Simulation summary

gas-phase ion-pair formation e⁻ + Hf(iPr)(OMe)3 → Hf(iPr)(OMe)2⁺ (rearranged) + OCH3⁻ + e⁻; PBE0-D3(BJ)//ωB97X-D3(BJ) (remark: not checked against measurements); thermochemical threshold at 0 K: 9.29 eV
gas-phase reaction GeMe3(NiPr2) → GeMe3(NHiPr) + propene; PBE0-D3(BJ) (remark: not checked against measurements); one-step activation enthalpy at 298 K: 256.3 kJ/mol; activation entropy ΔS‡ at T = 298 K and p = 1 bar for a single step: -4 J/(mol K)